Formula & Symmetry & System & Theory & Remark & Result \\
\hline
wet-etch step in which aqueous HF$_{2}$⁻ and NH$_{4}$⁺ together break the Si-Ge bond of the SiGe model SiH(OH)$_{2}$-GeH$_{3}$ & - & with 3 extra water molecules treated explicitly, 1 mol L⁻¹ preassembled etchant, via an associative pathway & ωB97M-V/SMD//B3LYP-D4 & this method missed its lab check; ωB97M-V's barriers for Ge and SiGe are far above those from measured etch rates & gas-phase electronic contribution to ΔG‡ at 25 °C -14.9 kJ mol⁻¹; solvation part of ΔG$_{act}$ (continuum model, T = 25 °C) -0.2 kJ mol⁻¹; ZPE correction to the activation free energy at 25 °C 12.2 kJ mol⁻¹; ΔH$_{therm}$ contribution to ΔG‡(25 °C) -3.3 kJ mol⁻¹; −TΔS contribution to ΔG‡ at 25 °C 58.8 kJ mol⁻¹ \\
amorphous HfO2 with 6.7 F per nm² & - & ligand transfer F* + BBr3 → Br* + BFBr2, which hands Br to a top Hf atom (originally bonded to 5 F and 1 O), 1.19 nm² cell & rev-vdW-DF2//r2SCAN+rVV10 & not checked against measurements; one patch of a glass that a learned potential made; the surface is metastable, as it has a lower form & adsorption energy before reaction (negative if bound) -1.00 eV; reaction energy ΔE = E(separated products) − E(separated reactants) -0.36 eV; ΔE$_{rxn}$ (separated reactants → adsorbed products, before desorption) -0.41 eV; E$_{des}$(product) 0.04 eV \\
decomposition of surface-bound HCOOH to surface-bound HCOO and H on Mo(321) with 1.2 coadsorbed C$_{6}$H$_{6}$ per nm² & - & periodic surface cell of 1.67 square nanometres & rev-vdW-DF2 & not checked against measurements & reaction energy with each species adsorbed separately -1.43 eV \\
the aqueous cleavage of the Ta-O bond of TaO(OH)2-OTaO(OH)2 (a cluster model of Ta2O5) by HF & - & 6 further explicit waters, etchant at 1 mol/L, a path on which the metal first binds the new group & r2SCAN-D4/SMD//B3LYP-D4 & this method missed its lab check; the change with temperature is unreliable; the metal has fewer neighbors than in many solids, so may react far more easily than its film; the metal may hold too few waters; ωB97M-V's barriers on metals are below measured ones; forms with a further bridge, which can be much lower, were left out & per-bond log10 TST rate (rate in s⁻¹) for 1 M etchant at T = 80 °C 3.8 \\
the reaction Ru(acac)2(CO)2* → Ru(CH3C(O)CHC(CH2)O)(acac)(CO)2* + H* on Ru(0001) precovered with 13.2 Al per nm² & - & 1.59 nm² cell, acac: acetylacetonate & RPBE//rev-vdW-DF2 & the surface itself rearranges; the search may have missed a lower arrangement of the layer & intrinsic activation energy of the surface step, from the adsorbed reactant 1.38 eV \\
amorphous indium gallium zinc oxide with an atomic ratio of In:Ga:Zn = 1:3:6 & - & 11 non-hydroxyl O atoms (those within 4 Å of the defect) at interstitial H (charge -1; as a hydroxyl; nearest metals Ga at 2.5 Å, Zn at 2.5 Å, In at 3.0 Å, In at 3.0 Å and Ga at 3.0 Å) & DFT-r2SCAN & not checked against measurements; a learned potential made the glass; it may ionize in a larger cell; metals trap two of the electrons, and in HSE06 such forms are almost never as stable as charge +1; without the cell's charged background, about 0.2 eV higher per unit of positive charge & average initial-state O 1s core-level binding energy shift relative to the same atoms in the defect-free structure -0.09 eV \\
InGaZnO$_{4}$ & P2/m, no. 10 & aluminum-on-zinc substitution next to a vacant gallium site (AlZn–VGa), ordered cations, spin moment of 1 μB in the -1 charge state and 0 μB in the -2 charge state & HSE06 + one-dimensional multiphonon theory & one charge is never the lowest (negative U); the same atoms are lower as another defect; the carrier changes its orbital on the way; from an extrapolated curve; such values missed their lab check badly, and real capture can be far faster & σ$_{p}$(T = 300 K) for direct multiphonon capture of a hole at a defect of charge -2 1.2e-14 cm²; σ$_{p}$(T = 150 K) for direct multiphonon capture of a hole at a defect of charge -2 1.6e-14 cm²; σ$_{p}$(T = 450 K) for direct multiphonon capture of a hole at a defect of charge -2 1e-14 cm²; direct multiphonon rate coefficient for hole capture at T = 300 K into the defect with initial charge q = -2 9.4e-08 cm³/s; local Arrhenius activation energy of the cross-section for capturing a hole at charge -2, near 300 K -0.01 eV \\
3C-SiC:Mg (F-43m, 1.56% of Si sites, [Mg] = 7.6×10²⁰ cm⁻³) & - & periodically repeated neutral dopants, lattice constants fixed at the undoped r2SCAN values, no SOC & TASK on r2SCAN geometries & not checked against measurements; the valence band edge is ill-defined & calculated band-centre energy of the second-lowest minority-spin gap-state band, referenced to the VBM 0.52 eV; calculated bottom of the second-lowest minority-spin impurity band in the gap above the valence band edge 0.45 eV; calculated top of the second-lowest minority-spin impurity band in the gap above the valence band edge 0.58 eV; filled fraction of the second-lowest in-gap impurity band (minority spin) 3 %; Mg share of the second-lowest minority-spin impurity band in the gap 4 %; contribution of the neighbors of Mg to the second-lowest minority-spin impurity band in the gap 42 % \\
amorphous indium gallium zinc oxide with an atomic ratio of In:Ga:Zn = 3:2:1 & - & O atom (neighbours Ga at 1.88 Å (which has 4 O), Ga at 1.95 Å (3 O), Zn at 2.01 Å (5 O), In at 2.32 Å (5 O); 2.52 Å from the defect) at an O vacancy (charge 0; the missing O was bonded to 2 In, 1 Ga and 1 Zn; nearest metals Zn at 1.5 Å, Ga at 1.7 Å, In at 2.2 Å, In at 2.7 Å and In at 3.2 Å) & LAK with a full core hole on r2SCAN geometries & such values missed their lab check; a learned potential made the glass & change in oxygen K-edge X-ray absorption onset energy from that of the same atom without the defect -0.64 eV; O K-edge absorption centroid shift relative to the same atom without the defect -0.26 eV \\
gaseous BBr(OH)2 & - & - & ωB97X-D3(BJ) & - & net dipole moment 0.91 D \\
bixbyite In$_{2}$O$_{3}$ & Ia$\bar{3}$, no. 206 & arsenic-on-oxygen substitution (AsO), charge +2, spin 1/2, about C1 symmetry, nucleus: In with 5 O at 2.08 to 2.22 Å and 1 As at 2.70 Å, 2.7 Å from the atom with the most spin & DD-PBE0 on HSE06 geometries & this charge is never the stable one & quadrupolar coupling constant C$_{Q}$ of ¹¹⁵In 142 MHz; Voronoi atomic spin population ρ 0.031 electrons \\
NbP & I4$_{1}$md, no. 109 & freestanding (100) thin film (t = 0.67 nm), 4 atomic layers thick, top surface covered by an ordered chlorine overlayer at 2.6 atoms nm⁻² & RPBE on rescaled r2SCAN geometries & - & density of states at the Fermi energy per conductor atom 0.551 states/(eV atom) \\
interstitial hydrogen in amorphous indium gallium zinc oxide (In:Ga:Zn = 5:1:6) & - & sample average & DD-PBE0 + transition-state theory with r2SCAN prefactors & a learned potential made the glass; the activation energy is too high, to judge by measurements & log10 defect diffusivity (cm²/s), 100 °C, E$_{F}$ at conduction band minimum, trapping at q = -1 -15.5 \\
Si-terminated HfSi(210) (lattice constants b < c < a) with adsorbed SiHCH$_{3}$ & - & - & rev-vdW-DF2 & - & shortest bond from adsorbate Si to surface Si 2.42 Å; shortest Si-Hf distance (adsorbate Si, surface Hf) 2.65 Å; shortest H-Hf distance (adsorbate H, surface Hf) 2.07 Å; carbon–hydrogen bond length in the adsorbate 1.10 Å; carbon–silicon bond length in the adsorbate 1.89 Å; silicon–hydrogen bond length in the adsorbate 1.61 Å \\
simulation model 2 of a non-crystalline SiO$_{2}$ layer over non-crystalline InGaZnO$_{4}$ & - & O atom (bonded to 1 H at 0.97 Å, 1 Si at 1.69 Å and 1 In at 2.25 Å; bonded to the added H; 0.8 Å into the amorphous SiO2 from the interface) at N on O's site with added H (charge +5; spin moment 1 μB; 0.9 Å into the amorphous InGaZnO4 from the interface) in a stack & HSE06 ΔSCF & atoms' shifts narrowly missed their lab check; one small model of the interface; the mean of any spin-split line; includes a wider rearrangement of the stack; an unsure alignment; atoms move off their sites; includes this model's interface dipole & E$_{B}$ − ⟨E$_{B}$⟩ for O 1s (average taken inside the amorphous InGaZnO$_{4}$ without the defect) 4.19 eV \\
OH⁻-mediated Si-Si bond rupture of SiH$_{2}$(NH$_{2}$)-SiH$_{3}$ in aqueous solution, a cluster model of SRN (silicon-rich nitride) & - & associative attack at 1 molar etchant, with 3 more water molecules included explicitly & PBE0-D3(BJ)/SMD//B3LYP-D4 & this method missed its lab check & maximum Gibbs energy rise from the reactants or any minimum to a later transition state at 25 °C 38.1 kJ mol⁻¹; per-bond log10 TST rate (rate in s⁻¹) for 1 M etchant at T = 25 °C 6.1 \\
hexagonal BN & - & magnesium-on-boron substitution next to antisite nitrogen on the boron sublattice (MgB–NB), at the measured lattice, charge +1, C1 symmetry, atom: the defect's N, with 3 N as neighbours & DFT-r2SCAN & - & largest wavenumber from the one-atom partial Hessian (rest of the lattice frozen) 1188 cm-1; Einstein-oscillator wavenumber ν̃_E for one atom vibrating along its second-stiffest axis in an otherwise rigid lattice 1018 cm-1; Einstein-oscillator wavenumber ν̃_E for one atom vibrating along its axis of smallest force constant in an otherwise rigid lattice 609 cm-1 \\
wurtzite AlN & P63mc & Zn on Al's site next to a vacancy of Al, net spin 3 μB at charge -1 and 2 μB at charge -2 & DFT-HSE06 & the spin is unsure; the pair isn't bound at some charges; such energies were too low in their lab check & vertical optical emission energy, conduction band to defect, charge -1 before capture 2.70 eV; vertical photoionization energy for electron emission from charge state -2 3.92 eV; E$_{em}$ for hole capture at q = -2 (vertical, if radiative) 1.68 eV; vertical photoionisation energy for hole release from charge state -1 2.89 eV \\
GaEt3 adsorbed on bare Pd(111) & - & coverage 0.95 per nm², intact & rev-vdW-DF2 & at best metastable, as a reacted form is lower in r2SCAN+rVV10 & shortest adsorbate–surface Ga–Pd distance 2.68 Å \\
Ga$_{7}$AlAs$_{8}$ & F$\bar{4}$3m, no. 216 & vanadium-on-aluminum substitution, ordered phase of the alloy & DFT-HSE06 & this method missed its lab check & maximum stable charge state 0.00 e; minimum stable charge state -1 e \\
an extra Rb atom in porous organosilicate glass (SiCOH) with two methyl groups to three Si & - & charge 0, mean over cells' lowest sites & DFT-r2SCAN & the glass is a bond-switching model; charge or spin leaves the guest in some cells & Bader charge on the Rb atom 0.44 e; total spin magnetic moment 1 Bohr magnetons \\
corundum (Al$_{2}$O$_{3}$) & - & fluorine-on-oxygen substitution next to a gallium-on-aluminum substitution (FO–GaAl), charge 0, spin 1/2, about C1 symmetry, nucleus: O with 3 Al at 1.82 to 1.94 Å and 1 Ga at 2.21 Å, 2.21 Å from the atom with the most spin & PBEsol on HSE06 geometries & this charge is never the stable one & a$_{iso}$(¹⁷O) -56.4 MHz; ¹⁷O anisotropic hfi parameter (A∥ − a)/2 -8.25 MHz; oxygen-17 quadrupole coupling constant (QCC) 2.24 MHz; Voronoi atomic spin population ρ 0.058 electrons \\
bare GaAs(110) & - & F atom (bonded to Ga of the surface) of reacted ClF3 (split into Cl (on As), F (on As) and 2 × F (on Ga)), coverage 0.74 per nm² & r2SCAN+rVV10 & other products may be lower & adsorbate–surface F–Ga bond length 1.79 Å; vertical distance above the highest heavy atom of the adsorbate-free surface 0.8 Å \\
diamond cubic Si & Fd-3m & In on Si's site next to interstitial O, net spin 1 μB at charge 0 and 0 μB at charge -1 & HISS & the pair isn't bound at some charges & ΔQ (0/-1) 4.11 amu^½ Å; maximum ionic displacement between the 0 and -1 charge states 0.78 Å \\